Compound; Case; Method; Remark; Result
W(110), with half a layer of O in threefold hollows (2×1); reaction RuCp2 → Ru(C5H5)* + C5H5* (RuCp2 = bis(cyclopentadienyl)ruthenium), 1.13 nm² cell, gas at 10 Pa; transition-state theory on rev-vdW-DF2//r2SCAN+rVV10; "this method missed its lab check on sticking probabilities; a lower path may exist; the product can fall back, so it assumes a further step that takes 1 s; the saddle may be that of another motion; with estimated vibrations"; "log₁₀ of the net reaction rate per surface site (s⁻¹) at 150 °C, side reactions ignored -11.9; log₁₀ of the net reaction rate per surface site (s⁻¹) at 250 °C, side reactions ignored -10.5; log₁₀ of the net reaction rate per surface site (s⁻¹) at 350 °C, side reactions ignored -10.8; log₁₀ of the net reaction rate per surface site (s⁻¹) at 450 °C, side reactions ignored -11.1"
clean Ru(0001) surface; "reaction Ru(acac)3 → C15H20O6Ru* + H* (by C-H scission; Ru(acac)3 = tris(acetylacetonato)ruthenium) at a full inhibitor layer of acetic acid (bound by AcOH → C2H3O2* + ½ H2; 7.6 per nm²), 1.57 nm² supercell, gas pressure 10 Pa"; transition-state theory on optB88-vdW//r2SCAN+rVV10; "not checked against measurements; a higher saddle may lie on the way; a product has no bond to the surface, and might desorb; the inhibitors move aside, over an unknown barrier; with estimated vibrations"; log10 of the rate constant of the reverse reaction in s⁻¹ at 250 °C 0.0
a-MoO3 surface (4.1 OH nm⁻²) representing the native oxide of molybdenum; "bis(ethylcyclopentadienyl)ruthenium adsorbed on a full inhibitor layer of bis(dimethylamino)dimethylsilane (bound by SiMe2(NMe2)2 + H* → SiC4H12N* + C2H7N; 2.0 per nm²), less one molecule per cell,, slab cell with a surface area of 1.46 nm²"; transition-state theory on r2SCAN+rVV10; "not checked against measurements; one patch of a glass that a learned potential made; the adsorbed precursor is ionized, so this holds only at about one per cell; with estimated vibrations"; "kB T² d ln k_des/dT for molecular desorption at 250 °C 0.91 eV; log10 of the desorption prefactor of the molecularly adsorbed species in s⁻¹ at 250 °C 18.2; base-10 logarithm of the rate constant for desorption of the intact molecule in s⁻¹ at 150 °C 7.4; base-10 logarithm of the rate constant for desorption of the intact molecule in s⁻¹ at 250 °C 9.5; base-10 logarithm of the rate constant for desorption of the intact molecule in s⁻¹ at 350 °C 10.9"
clean TiN(100) surface; "reaction [C6H6N]* + Mo(cht)(CO)3 → [C6H6N]Mo(cht)(CO)2* + CO (Mo(cht)(CO)3 = tricarbonyl(cycloheptatriene)molybdenum) at a full inhibitor layer of aniline (bound by aniline → C6H6N* + ½ H2; 4.5 per nm²), 1.78 nm² supercell, gas pressure 10 Pa"; transition-state theory on optB88-vdW//r2SCAN+rVV10; "not checked against measurements; from a constrained structure, not a true saddle; the final products' energy is unknown; with estimated vibrations"; "log₁₀ of the net reaction rate per surface site (s⁻¹) at 150 °C, side reactions ignored -58.4; log₁₀ of the net reaction rate per surface site (s⁻¹) at 250 °C, side reactions ignored -47.9; log₁₀ of the net reaction rate per surface site (s⁻¹) at 350 °C, side reactions ignored -40.7"
amorphous HfO2 film surface with an areal OH density of 6.7/nm²; "tetraisopropoxohafnium adsorbed on a full inhibitor layer of acetic acid (bound by AcOH + OH* → C2H3O2* + H2O; 6.7 per nm²), slab cell with a surface area of 1.19 nm²"; optB88-vdW//r2SCAN+rVV10; "not checked against measurements; crowded by its periodic images; one patch of a glass that a learned potential made"; adsorption energy for molecular (undissociated) adsorption, negative if favourable -1.44 eV
amorphous SiO2 film surface with an areal OH density of 4.1/nm²; "reaction O-[C10H23Si]* + MoCl5 → O-MoCl4* + [C10H23Si]Cl at a full inhibitor layer of (dimethylamino)dimethyl(octyl)silane (bound by SiMe2(nOct)(NMe2) + H* → SiC10H23* + C2H7N; 2.8 per nm²), less one molecule per cell,, 1.45 nm² supercell, gas pressure 10 Pa"; transition-state theory on rev-vdW-DF2//r2SCAN+rVV10; "not checked against measurements; one patch of a glass that a learned potential made; the reference layer relaxed to a lower form; the slab has a lower form; with estimated vibrations"; "log₁₀ of the net reaction rate per surface site (s⁻¹) at 250 °C, side reactions ignored -24.4; log₁₀ of the net reaction rate per surface site (s⁻¹) at 400 °C, side reactions ignored -19.5; log₁₀ of the net reaction rate per surface site (s⁻¹) at 550 °C, side reactions ignored -16.3"
clean Cu(111) surface; "reaction Hf(MeCp)2Me2 → Hf(MeCp)2Me* + Me* (Hf(MeCp)2Me2 = dimethylbis(methylcyclopentadienyl)hafnium) at a full inhibitor layer of butanethiol (bound by BuSH → C4H9S* + ½ H2; 6.1 per nm²), less one molecule per cell,, 1.48 nm² supercell, gas pressure 10 Pa"; transition-state theory on r2SCAN+rVV10; "not checked against measurements; a higher saddle may lie on the way; a product has no bond to the surface, and might desorb; a surface atom is drawn up, over an unknown barrier; from a constrained structure, not a true saddle; its electronic state is in doubt; the inhibitors move aside, over an unknown barrier; the product can fall back, so it assumes a further step that takes 1 s; with estimated vibrations"; "log₁₀ of the net reaction rate per surface site (s⁻¹) at 150 °C, side reactions ignored -36.0; log₁₀ of the net reaction rate per surface site (s⁻¹) at 250 °C, side reactions ignored -30.7; log₁₀ of the net reaction rate per surface site (s⁻¹) at 350 °C, side reactions ignored -28.0"
AlN(0001), with NH2 on three in four of the top Al atoms and NH3 on the rest, carrying the product of N-H* + Ru(acac)2(CO)2 → N-Ru(acac)(CO)2* + Hacac; reaction Ru(acac)(CO)2* + H2 → RuH(CO)2* + Hacac, 1.00 nm² cell; rev-vdW-DF2//r2SCAN+rVV10; "not checked against measurements; the polar slab has an unscreened field; the precursor's own reaction is doubtful"; "ΔE, separated reactants → adsorbed products -0.46 eV; reaction energy from the separated reactants to the separated products 0.30 eV; by-product desorption energy 0.75 eV"
amorphous Al2O3 film surface with an areal OH density of 7.2/nm²; "reaction [C8H18O3P]* + Mo(CO)6 → [C8H18O3P]Mo(CO)5* + CO at a full inhibitor layer of octylphosphonic acid (bound by OctPO3H2 → OctPO3H2*; 4.5 per nm²), less one molecule per cell,, 1.11 nm² supercell, gas pressure 10 Pa"; transition-state theory on optB88-vdW//r2SCAN+rVV10; "not checked against measurements; one patch of a glass that a learned potential made; the reference layer relaxed to a lower form; the slab has a lower form; with estimated vibrations"; "log₁₀ of the net reaction rate per surface site (s⁻¹) at 150 °C, side reactions ignored -13.0; log₁₀ of the net reaction rate per surface site (s⁻¹) at 250 °C, side reactions ignored -10.6; log₁₀ of the net reaction rate per surface site (s⁻¹) at 350 °C, side reactions ignored -8.9"
disordered RuO2 layer on Ru(0001), with 3.8 OH per nm² (a model of ruthenium's native oxide); "reaction O-H* + HfCl4 → O-HfCl3* + HCl at a full inhibitor layer of butanethiol (bound by BuSH + OH* → C4H9S* + H2O; 3.8 per nm²), less one molecule per cell,, 1.57 nm² supercell, gas pressure 10 Pa"; transition-state theory on optB88-vdW//r2SCAN+rVV10; "not checked against measurements; its electronic state is in doubt; one patch of a glass that a learned potential made; the reference layer relaxed to a lower form; with estimated vibrations"; "log₁₀ of the net reaction rate per surface site (s⁻¹) at 150 °C, side reactions ignored 1.5; log₁₀ of the net reaction rate per surface site (s⁻¹) at 250 °C, side reactions ignored 3.2; log₁₀ of the net reaction rate per surface site (s⁻¹) at 350 °C, side reactions ignored 2.7"